DFT results

formula, symmetry, case, functional, remark, result
SnCu₄GeS₆, Cm, "+3% (100) biaxial strain, out-of-plane dimension fixed", DFT-PBEsol, -, lowest optical-branch frequency at the BZ center (negative for an imaginary mode) 63.03 cm-1
GaCuPdIr, F-43m, under an applied pressure of 5 GPa, hybrid DFT (HSE06), -, lowest optical-branch frequency at the BZ center (negative for an imaginary mode) 160.3 cm-1
TiPdGe, P-62m, "+3.6% biaxial strain in the (0001) plane, other dimensions held", DFT (r2SCAN), -, lowest optical-branch frequency at the BZ center (negative for an imaginary mode) 65.49 cm-1
TlLi₂PBr₆, R-3, -, DFT-PBEsol, -, lowest optical-branch frequency at the BZ center (negative for an imaginary mode) 33.31 cm-1; average electronic part of the relative permittivity 4.881; polarization-averaged long-wavelength refractive index 2.209
Rb₄HIBr₂, P2/m, -, DFT (r2SCAN), -, lowest optical-branch frequency at the BZ center (negative for an imaginary mode) 22.00 cm-1; average electronic part of the relative permittivity 2.510; polarization-averaged long-wavelength refractive index 1.584
CuTi₃, Immm, -, DFT-PBEsol, -, lowest optical-branch frequency at the BZ center (negative for an imaginary mode) 108.0 cm-1
MnNa₃H₆, R-3, -3.6% biaxial strain parallel to (11-20), DFT-PBEsol, -, lowest optical-branch frequency at the BZ center (negative for an imaginary mode) 102.6 cm-1
Sr₂OI₂, Ibam, "+2% (100) biaxial strain, out-of-plane dimension fixed", DFT-PBEsol, -, lowest optical-branch frequency at the BZ center (negative for an imaginary mode) 40.15 cm-1; average electronic part of the relative permittivity 4.022; polarization-averaged long-wavelength refractive index 2.006
wolframite-type NiMoO4, P2/c, -3% biaxial strain in the (001) plane, DFT (r2SCAN), not the ground state, lowest optical-branch frequency at the BZ center (negative for an imaginary mode) 103.7 cm-1
GaGeSb, R-3m, -, DFT-PBEsol, -, lowest optical-branch frequency at the BZ center (negative for an imaginary mode) 38.57 cm-1
Ga₄BAs₅, R3m, -, DFT-PBEsol, -, lowest optical-branch frequency at the BZ center (negative for an imaginary mode) 45.47 cm-1
Cu₄NiRh₂, I4/mmm, -, SevenNet-0 (machine-learned potential), doubtful: it relaxed to a cell whose proportions differ from the given one's by over 8%, lowest optical-branch frequency at the BZ center (negative for an imaginary mode) -57.98 cm-1
SnPtNb₆, Pm-3, -, DFT-PBEsol, -, lowest optical-branch frequency at the BZ center (negative for an imaginary mode) 79.89 cm-1
GaCoMn, I4mm, -, hybrid DFT (HSE06), doubtful, lowest optical-branch frequency at the BZ center (negative for an imaginary mode) 182.2 cm-1
V₃Ba₂O₉, P2₁, -, DFT-PBEsol, -, lowest optical-branch frequency at the BZ center (negative for an imaginary mode) 49.86 cm-1
NbRuCo2, P4/mmm, +1.5% shear strain between [001] and [110], DFT (r2SCAN), -, lowest optical-branch frequency at the BZ center (negative for an imaginary mode) 165.6 cm-1